First-principles data

compound  symmetry  functional  remark  electron band mass [m0]
NaAsTi2O6  C2/m, #12  r2SCAN+D3(BJ)-ATM  -  1.47
Ag3NbS3Se  R3m  rMS-RPBEl  -  1.40
RbZnP  P63/mmc  DFT-PBEsol  -  0.14
SrIn2PbCl6  R3, #146  vdW-DF  -  1.28
Rb2Sn2PSb  P3m1  optB86b-vdW  -  0.28
AlGa3O4  P1, #1  vdW-DF2  -  0.24
Al4P3As  P3m1, #156  DFT-r2SCAN  -  0.33
BaSrCdF6  Imm2, #44  GAM  -  0.57
LiCuHfBr6  R3, #146  optB88-vdW  doubtful  1.48
Zn2GeSiP4  I-4, #82  DFT-PBEsol  -  0.48
MgCd2ZnTe4  Cm  PBEsol+D3  -  0.10
CsLi2Bi  Pmmn  HLE17  -  0.28
BaSr2CaO4  Cmmm, #65  TPSS  -  0.54
LiScSTe  P3m1, #156  DFT-r2SCAN  -  1.38
LiNbOsSn  F-43m, #216  DFT-r2SCAN  -  0.38
LiNa3I4  I-42m, #121  DFT-PBEsol  -  0.34